Computed values

| compound | space group | case | theory | remark | result |
|---|---|---|---|---|---|
| Ba3Hf3As5P | #8 | - | r²SCAN | - | speed of sound (shear waves, polycrystal) 2.491 km s⁻¹; Debye temperature (elastic) 276.6 K |
| InGa2As2Sb | #119 | (1 0 0)-oriented surface, film thickness 6.3 Å | LDA | doubtful: it includes the strain energy of another functional's geometry | surface energy σ 0.73 J m⁻² |
| BaMgGe | #198 | (1 1 0)-oriented surface, film thickness 15.3 Å | vdW-DF-C09 | - | electron affinity 1.61 eV |
| K4AgAuP2 | #12 | neutral P antisite on the Ag site, 32-atom simulation cell | B1WC | - | computed maximum gap around the Fermi energy 1.515 eV; computed gap between the highest occupied and lowest unoccupied levels 1.515 eV |